At the r2SCAN ΔSCF on r2SCAN+rVV10 geometries level, a C atom (bonded to 3 H and Al; one of 3 alike) of intact adsorbed AlMe3 on α-Al2O3 (0001) (hydroxylated, bridging OH: 15.3 nm⁻²) (adsorption density 0.73 nm⁻²) (remark: not checked against measurements) shows a C 1s XPS chemical shift vs. gas-phase Al(CH3)3 (its C bonded to 3 H and Al) of -1.81 eV, a ΔBE_initial(C 1s) vs. C bonded to 3 H and Al in AlMe3(g) of -0.88 eV and a final-state (screening) part of the C 1s shift (relative to C bonded to 3 H and Al in gaseous AlMe3) of -0.93 eV.
At the r2SCAN level, an O atom (neighbours Ga at 1.79 Å (which has 3 O), Zn at 1.94 Å (4 O), Zn at 1.95 Å (4 O); 3.01 Å from the defect) at an O vacancy (charge +1; the missing O was bonded to 2 Ga and 1 Zn; nearest metals Ga at 1.7 Å, Zn at 1.9 Å, In at 2.8 Å, Ga at 2.8 Å and In at 3.4 Å) in non-crystalline InGaZnO4 (remark: not checked against measurements; a learned potential made the glass; this form is never the stable one in HSE06) shows a ¹⁷O isotropic hfcc of -39.4 MHz, a ¹⁷O hyperfine coupling Axx (smallest-magnitude principal value) of -25.9 MHz, an intermediate-magnitude ¹⁷O A-tensor principal component of -26.3 MHz and a largest-magnitude principal value of the ¹⁷O hyperfine tensor of -65.9 MHz.
According to transition-state theory on rev-vdW-DF2//r2SCAN+rVV10, the reaction Hf(NMe2)4 → C8H23HfN4* + H* (by C-H scission; Hf(NMe2)4 = tetrakis(dimethylamido)hafnium) at a full inhibitor layer of acetylacetone (enol) (bound by Hacac → C5H7O2* + ½ H2; 2.7 per nm²) on clean Co(0001) (A = 1.47 nm², P = 10 Pa) (remark: not checked against measurements; a product has no bond to the surface, and might desorb; from a constrained structure, not a true saddle; the inhibitors move aside, over an unknown barrier; with estimated vibrations) has a decadic logarithm of the reverse reaction rate constant, k in s⁻¹, at 250 °C of 6.9.
At the unimolecular rate theory on r2SCAN-D4//PBE0-D3(BJ) level, gaseous Ru(EtCp)(dmpd) (10 Pa in 100 Pa of N2, dmpd: 2,4-dimethylpentadienyl) (remark: the same calculation in ωB97M-V missed its lab check on main-group rates) shows a log10 of an upper bound on the total one-step unimolecular decomposition rate in s⁻¹ at 100 °C of -22.2, a log10 of an upper bound on the total one-step unimolecular decomposition rate in s⁻¹ at 200 °C of -13.4, a log10 of an upper bound on the total one-step unimolecular decomposition rate in s⁻¹ at 300 °C of -7.6, a log10 of an upper bound on the total one-step unimolecular decomposition rate in s⁻¹ at 400 °C of -3.6 and a lower bound on the temperature at which the total one-step unimolecular decomposition rate reaches 0.01 s⁻¹ of 450 °C.
According to rev-vdW-DF2, Hf(NEtMe)4 adsorbed on bare Ru(0001) (0.63 intact molecules per nm²) (remark: the same calculation in r2SCAN+rVV10 missed its lab check) has an adsorption energy (negative if bound) of -3.34 eV.
At the PBEsol + Boltzmann transport with a constant mean free path level, Pt2Mo-type VNi2 (r2SCAN-optimized geometry with lattice parameters a < b < c) (remark: the same calculation in r2SCAN missed its lab check; a component's sign depends on the scattering that is assumed; so anisotropic that a polycrystal's value can lie far from the mean) shows an ordinary Hall coefficient R0 at 295 K in a weak field parallel to a (negative for electron-like carriers) of 0.955 ×10⁻¹⁰ m³/C, a low-field Hall coefficient R0 for H ∥ b at T = 295 K of -0.232 ×10⁻¹⁰ m³/C, a RH (ordinary, B → 0, B ∥ c, T = 295 K, negative if electron-like) of 0.743 ×10⁻¹⁰ m³/C and an ordinary Hall effect (OHE) coefficient averaged over orientations at 295 K (weak field, negative for electrons) of 0.489 ×10⁻¹⁰ m³/C.
At the optB88-vdW//rev-vdW-DF2 level, H atom transfer from adsorbed CH3NCCH2 to the Al-terminated RuAl(100) surface, leaving CH3NCCH* (remark: not checked against measurements) shows a ΔEr (each adsorbed species calculated separately) of 0.66 eV.
According to ωB97M-V/C-PCM//B3LYP-D4, the aqueous-phase hydrolysis of the Si-N linkage by H3O⁺ in the Si(OH)3-NHSi(CH3)3 cluster representing SiCN (plus 3 explicit H2O, etchant conc. 1 M, proceeding associatively) (remark: this method missed its lab check) has a reactant-complex free energy at 25 °C, referenced to the free reactants of 1.2 kJ/mol, a relative Gibbs energy of the intermediate adduct (25 °C, separated reactants taken as zero) of 9.6 kJ/mol, a relative Gibbs energy of TS2 at 25 °C (Si-N cleavage and 2 H transfers, separated reactants set to zero) of 42.4 kJ/mol and a G(product complex) − G(separated reactants) at 25 °C of -64.6 kJ/mol.
At the HSE06 level, an O vacancy near the interface of monoclinic HfO2(001) on amorphous SiO2 (2.6 Å into the monoclinic HfO2 from interface 2, at a site bonded to 4 Hf) (remark: one site in one model) shows a net spin moment, q = +1 of 1 μ_B, a closest Hf–Hf distance across the vacancy at charge +1 of 3.44 Å and a largest atomic Hirshfeld spin population, on Hf, charge state +1 of 0.21 μ_B.
According to r2SCAN+rVV10, polar orthorhombic (Pca21) ZrO2 with Sc on 6.25% of the cation sites and F on 3.12% of the anion sites (stress-free, one quasi-random Zr30Sc2O62F2 cell, uniform polarization reversal with oxygen crossing the cation planes, through Pbcm) (remark: this method missed its lab check; real films switch at far lower fields) has a forward intrinsic coercive field (maximum-slope estimate from the switching path) of 13.3 MV/cm and an intrinsic coercive field from the maximum slope of the switching path, backward of 13.3 MV/cm.
According to PBEsol on HSE06 geometries, Cl on O's site next to a vacancy of O in monoclinic ZrO2 (P21/c) (charge -2, spin 1/2, on the O site with 4 Zr at a mean 2.21 Å and the O site with 3 Zr at a mean 2.09 Å, about C1 symmetry, nucleus: Zr with 6 O at 2.10 to 2.30 Å, with the most spin) (remark: hardly checked against measurements for such a metal; much of the isotropic part may be the PAW potential's error; the isotropic part is numerically unsure by about 3 MHz; the orbital term is left out, and may be large; the isotropic part lacks core polarization) has an isotropic ⁹¹Zr HFCC of 19.1 MHz.
According to r2SCAN+rVV10, GeEt4 adsorbed on bare Cu(111) (0.67 intact molecules per nm²) has a distortion energy of the surface on adsorption of 0.00 eV, a molecular deformation energy on adsorption of 0.04 eV, a ΔE_int of the deformed adsorbate and slab of -0.89 eV and a nonlocal correlation contribution to the adsorption energy (dispersion) of -0.60 eV.
According to r2SCAN, the Σ33(554)[1-10] symmetric tilt GB in bcc W (remark: not checked against measurements) has a separation work of 5.01 J m-2.
According to r2SCAN, an O atom (bonded to 1 In and 2 Ga; 3.48 Å from the defect) at interstitial H (charge +1; as a hydroxyl; nearest metals In at 2.5 Å, In at 2.7 Å, Ga at 3.0 Å, In at 3.2 Å and In at 3.3 Å) in amorphous In-Ga-Zn oxide (In:Ga:Zn = 1:4:1) (remark: not checked against measurements; a learned potential made the glass; without the cell's charged background, about 0.2 eV higher per unit of positive charge; with the core hole its sign may differ) has an initial-state O 1s core-level shift (CLS) from the mean O binding energy in the defect-free film of 0.28 eV and an initial-state O 1s core-level binding energy shift relative to the same atom in the defect-free structure of 0.10 eV.
According to r2SCAN-D4//ωB97X-D3(BJ), the gas-phase dissociation InF3(SMe2) → InF2(SMe2) + F (remark: not checked against measurements) has a 0 K bond dissociation energy of 4.62 eV.
At the PW6B95-D3(BJ)//ωB97X-D3(BJ) level, gaseous RhHCl2 shows a S–T gap (E_singlet − E_triplet) of 12.0 kJ/mol.